{"compound": "ZrGa", "space_group": "Pnma", "method": "r2SCAN", "E_form [eV/atom]": -0.7}